DFT results

compound	space group	theory	result
Ni$_6$Zn$_5$Al	P2/m	DFT-r2SCAN	NN Ni–Al separation 2.47 Å; NN Ni–Zn separation 2.47 Å
LaNi$_9$Si$_2$	I4$_1$/amd	DFT-r2SCAN	C$_{11}$ 293 GPa; C$_{12}$ 128 GPa; C$_{13}$ 122 GPa; C$_{33}$ 284 GPa; C$_{44}$ 77.6 GPa; C$_{66}$ 82.3 GPa
BaBeH$_4$	P4$_2$/nmc	DFT-r2SCAN	EFG V$_{zz}$ (Ba) -3.24 ×10²¹ V/m²; EFG asymmetry parameter η at the Ba site 0.00; absolute value of the nuclear quadrupole coupling constant of barium 18.5 MHz; highest zero-field quadrupole resonance frequency of the Ba nuclei 9.24 MHz; EFG V$_{zz}$ (Be) -0.025 ×10²¹ V/m²; EFG asymmetry parameter η at the Be site 0.00
MgRh4CuGa2	P4/mmm	DFT-r2SCAN	EFG V$_{zz}$ (Mg) -0.09 ×10²¹ V/m²; EFG asymmetry parameter η at the Mg site 0.00; absolute value of the nuclear quadrupole coupling constant of magnesium 0.421 MHz; highest zero-field quadrupole resonance frequency of the Mg nuclei 0.126 MHz; EFG V$_{zz}$ (Rh) -0.66 ×10²¹ V/m²; EFG asymmetry parameter η at the Rh site 0.72
SrMg$_3$SnN$_4$	Cm	DFT-r2SCAN	m$_e$* 0.23 m0
KCr(CO3)2	R-3	r²SCAN+U shifted to the HSE06 gap	ordinary refractive index at 589 nm 1.82; refractive index for 589 nm light polarised parallel to the c-axis 1.57
Cs$_2$UOBr$_5$	I4mm	r²SCAN+U	per-atom electron population of the occupied O(2p) states 4.3; occupied O 2p band center relative to the valence band maximum -2.78 eV; per-atom electron population of the occupied Br(4p) states 5.4; occupied Br 4p band center relative to the valence band maximum -1.48 eV
Ca$_2$Pd$_2$Sb	C2/c	DFT-r2SCAN	Bader volume averaged over Ca sites 14.2 Å3; Bader volume averaged over Pd sites 26.0 Å3; Bader volume averaged over Sb sites 32.0 Å3